Simulation summary

When AuCsHg (Imm2, #44) is calculated with GGA-PBE, the net moment is 0.0 μB/atom.
When Br<sub>2</sub>Mn<sub>5</sub>Se<sub>4</sub> (C2, #5) is calculated with r²SCAN+rVV10, the net moment is 0.0 μB/atom.
When SbBO4 (I41/a) is calculated with r²SCAN, the net moment is 0.0 μB/atom.
When Br<sub>2</sub>ClMo (C2/c, #15) is calculated with r²SCAN, the net moment is 0.0 μB/atom.
We ran HSEsol on KNdGeS4 (P21) (remark: 4f moments left out) and found that its net moment is 0.0 μB/atom.
When Br<sub>3</sub>Ru (Pmmn, #59) is calculated with r²SCAN+rVV10, the net moment is 0.0 μB/atom.
We ran r²SCAN+rVV10 on Be<sub>5</sub>CP<sub>2</sub> (I-4m2, #119) and found that its net moment is 0.0 μB/atom.
When LiO<sub>6</sub>OsW (P4<sub>2</sub>nm, #102) is calculated with r²SCAN+rVV10, the net moment is 0.0 μB/atom.
We ran r²SCAN on B<sub>6</sub>Eu<sub>2</sub>Ir<sub>9</sub> (P6/mmm, #191) and found that its net moment is 0.8 μB/atom.
When B<sub>3</sub>NaO<sub>5</sub> (P2<sub>1</sub>/c, #14) is calculated with r²SCAN+rVV10, the net moment is 0.0 μB/atom.
When spinel Ni<sub>3</sub>O<sub>4</sub> is calculated with r²SCAN, the net moment is 0.0 μB/atom.
When Mo3B (P422) is calculated with r²SCAN, the net moment is 0.0 μB/atom.
When Mo<sub>2</sub>P<sub>2</sub>Sr (I4/mmm, #139) is calculated with GGA-PBE, the net moment is 0.0 μB/atom.
We ran r²SCAN on Cs18Cu7O8Te5 (P1) (remark: the magnetic order is undecided) and found that its net moment is 0.0 μB/atom.
We ran r²SCAN+rVV10 on AlLiS<sub>2</sub> (Pmc2<sub>1</sub>, #26) and found that its net moment is 0.0 μB/atom.
When MnPb4 (P-3m1) is calculated with r²SCAN, the net moment is 0.0 μB/atom.
We ran r²SCAN on rock-salt HNa and found that its net moment is 0.0 μB/atom.
We ran r²SCAN+U on Mn3Ti5O12 (P1) (remark: the magnetic order is undecided) and found that its net moment is 0.1 μB/atom.
When Au<sub>3</sub>KNa<sub>2</sub>Te<sub>3</sub> (R-3c, #167) is calculated with r²SCAN+rVV10, the net moment is 0.0 μB/atom.
We ran r²SCAN+rVV10 on Co<sub>2</sub>P (Fm-3m, #225) and found that its net moment is 0.0 μB/atom.
When CoMnTi<sub>2</sub> (Fm-3m, #225) is calculated with r²SCAN, the net moment is 0.0 μB/atom.
When Ba<sub>2</sub>NiO<sub>6</sub>Sn (Fm-3m, #225) is calculated with PBE+U, the net moment is 0.0 μB/atom.
We ran r²SCAN on Ca3Lu2Hf3O12 (P1) and found that its net moment is 0.0 μB/atom.
When Ga<sub>3</sub>KPt<sub>2</sub> (R-3m, #166) is calculated with HSE06+D3, the net moment is 0.0 μB/atom.